Crystal  Symmetry  Case  Functional  Volume [Å³/atom]
Pt7Pd  Fm-3m, no. 225  at a pressure of 12 GPa  GFN1-xTB (tight binding)  16.2